DFT results

Crystal; Case; Method; Remark; net GPC (Ru, 100 °C) [atoms/nm²]; net GPC (Ru, 200 °C) [atoms/nm²]; net GPC (Ru, 300 °C) [atoms/nm²]
thermal ALD of ruthenium on the Ru(0001) surface by alternating exposures to first Ru(1,5-cyclooctadiene)(CO)3 and then N2H4; doses: 10 Pa for 2 s then 100 Pa for 10 s, with 5 s purges, cod: 1,5-cyclooctadiene; a mean-field microkinetic model on RPBE//rev-vdW-DF2 (worse than guessing on published processes); "this model missed its lab check; the model has no sink for the precursor's carbon, so any that stays limits growth; no growth of Ru, with solid C favoured; that may be false, as this functional puts deposition too far uphill"; 0.00; 0.00; 0.00